## Y<sub>6</sub>Bi<sub>5</sub>Sb (space group C2/m)
HSE06 results
calculated band gap with SOC: 0.00 eV